formula & symmetry & system & theory & remark & result \\
\hline
monoclinic Ga$_{2}$O$_{3}$ & - & sulfur–carbon defect pair (SO–CO) & PBE0 & C_O–S_O(+6) may not be converged; C_O–S_O(+4) may not be converged; the host may rearrange around C_O–S_O(+4); the host may rearrange around C_O–S_O(+6) & E(+6/+4) - E$_{VBM}$ 1.79 eV \\
YP5 & P21/m & interstitial H & HSE06 & - & E(+1/0) - E$_{VBM}$ 0.67 eV; E$_{CBM}$ - E(+1/0) 0.04 eV \\